Within PBEsol, a Ta-on-Zr substitution (3-fold site) in Zr3AlC2 MAX phase (1 of 24 replaced) is found to have a density of states within about 0.4 eV of the Fermi energy of 0.300 states/eV per atom.